First-principles data

* Br4Cs2InNa (space group P2/m): HSE mass density 3.713 g cm⁻³, mean nearest-neighbour distance 3.303 Å, a 8.411 Å, b-axis lattice constant 4.841 Å, c-axis lattice parameter 8.404 Å, ∠(a, c) of the conventional cell 109.0 °
* HgNa2S4Si (space group I-42m): GGA-PBEsol hole conductivity effective mass (directional harmonic mean) 1.268 m_0, single-crystal elastic constant C11 49.77 GPa, single-crystal elastic constant C12 39.69 GPa, single-crystal elastic constant C13 29.25 GPa, single-crystal elastic constant C33 65.14 GPa
* AsK2Mg2P (space group P4mm), (1,1) superlattice: PET-OMAD-S (machine-learned potential) ΔHf -0.67 eV per atom
* GaMgTiZn (space group Pmmm): r²SCAN V/N 16.0 A^3/atom